Simulation summary

Ga5Al3Se8 [#156], Ge_Al center (site 3 of 3), 1 of 9 replaced
functional: PBE+D3(BJ)
a-axis length: 3.774 angstrom
c lattice constant: 32.01 angstrom
average nearest-neighbor distance at the 4-coordinate dopant site: 2.576 angstrom
relative change in mean atomic volume: 0.306 %

In2PAs [#115], Cd_In center, Cd doping level: 25%
functional: DFT-PBEsol
a-axis length: 4.186 angstrom
c lattice constant: 6.054 angstrom
average nearest-neighbor distance at the 4-coordinate dopant site: 2.580 angstrom
relative change in mean atomic volume: -0.969 %

Li4Zn4As3P [#215], Cd_Zn center, 1 of 8 replaced
functional: DFT-PBEsol
a-axis length: 5.876 angstrom
average nearest-neighbor distance at the 4-coordinate dopant site: 2.630 angstrom
relative change in mean atomic volume: 2.457 %

HfWCN [P3m1], F substituting for C, 1 in 9
functional: DFT-r2SCAN
a-axis length: 2.980 angstrom
c lattice constant: 5.858 angstrom
average nearest-neighbor distance at the 6-coordinate dopant site: 2.343 angstrom
relative change in mean atomic volume: 0.766 %

Ti2NCl [#187]
functional: DFT-PBE
a-axis length: 2.996 angstrom
c lattice constant: 6.449 angstrom
ρ_calc: 4.809 g/cm³
avg. NN distance r_NN: 2.272 angstrom
shortest interatomic distance d_min: 2.169 angstrom

MoSSe [#186], P_S center, 1 of 8 replaced
functional: PBE+D3(BJ)
a-axis length: 3.225 angstrom
c lattice constant: 12.15 angstrom
average nearest-neighbor distance at the 3-coordinate dopant site: 2.404 angstrom
relative change in mean atomic volume: -1.113 %

AgCu7O4 [#10]
functional: DFT-PBEsol
a-axis length: 4.297 angstrom
b-axis lattice constant: 5.723 angstrom
c lattice constant: 6.490 angstrom

2H-WS2, N_S center, 1-in-16 doping, with +2% equibiaxial strain parallel to (0001)
functional: PBE+D3(BJ)
a-axis length: 3.217 angstrom
c lattice constant: 11.98 angstrom
average nearest-neighbor distance at the 3-coordinate dopant site: 2.027 angstrom
relative change in mean atomic volume: -0.632 %

TaNbW2As8 [#8]
functional: DFT-r2SCAN
a-axis length: 13.59 angstrom
b-axis lattice constant: 3.388 angstrom
c lattice constant: 9.228 angstrom
ρ_calc: 9.768 g/cm³
avg. NN distance r_NN: 2.579 angstrom
conventional unit cell angle β: 96.73 deg

LaCu2Ge2 [#139], Si_Ge center, Si doping level: 25%
functional: DFT-r2SCAN
a-axis length: 4.206 angstrom
c lattice constant: 10.07 angstrom
average nearest-neighbor distance at the 5-coordinate dopant site: 2.397 angstrom
relative change in mean atomic volume: -1.482 %

InGa3P3As [#1]
functional: DFT-r2SCAN
a-axis length: 3.966 angstrom
b-axis lattice constant: 6.883 angstrom
c lattice constant: 6.886 angstrom

cubic GaAs, Al_Ga center, 1 of 16 replaced
functional: DFT-PBE
a-axis length: 5.766 angstrom
average nearest-neighbor distance at the 4-coordinate dopant site: 2.484 angstrom
relative change in mean atomic volume: -0.103 %

2H-MoTe2 [#194], In_Mo center, In doping level: 25%
functional: rev-vdW-DF2
a-axis length: 3.543 angstrom
c lattice constant: 14.61 angstrom
average nearest-neighbor distance at the 6-coordinate dopant site: 3.126 angstrom
relative change in mean atomic volume: 4.464 %

WN [#186], Ti_W center, Ti doping level: 12.5%
functional: DFT-PBEsol
a-axis length: 2.934 angstrom
c lattice constant: 6.252 angstrom
average nearest-neighbor distance at the 4-coordinate dopant site: 2.025 angstrom
relative change in mean atomic volume: 0.478 %

Li2CdZnP2 [#160], Pd_Zn center, in-plane biaxial strain of +2%, (0001) orientation (pseudocubic {111}), 1-in-4 substitution
functional: DFT-PBEsol
a-axis length: 4.227 angstrom
c lattice constant: 20.07 angstrom
average nearest-neighbor distance at the 4-coordinate dopant site: 2.483 angstrom
relative change in mean atomic volume: -0.503 %

Ga4Al2P3As3 [#156], Ge_P center (site 3 of 3), 1 of 9 replaced
functional: DFT-r2SCAN
a-axis length: 3.924 angstrom
c lattice constant: 19.53 angstrom
average nearest-neighbor distance at the 4-coordinate dopant site: 2.436 angstrom
relative change in mean atomic volume: 0.713 %